* baddeleyite-type hafnia, Cu interstitial defect, charge -1, atom: Hf with 7 O at 2.09 to 2.31 Å and 1 Cu at 2.54 Å, 2.5 Å from the defect: PBEsol ΔSCF on r2SCAN geometries (remark: such values missed their lab check, which had only other elements; the frozen core may make Hf's shifts 10 to 20% too large) Hf 4f binding energy shift with respect to the pristine bulk -1.08 eV